DFT results

As1 Hf1 Pd1(10-10) surface (space group P-62m), 23.0 Å thick film by rev-vdW-DF2 -> density of electronic states g(E) within roughly 0.2 eV on either side of the Fermi level 0.613 states/eV per atom
Mg1 Pb3 S8 Sn3 Zn1 (space group Cm) by r2SCAN (remark: doubtful: it includes the strain energy of another functional's geometry) -> formation enthalpy -0.65 eV per atom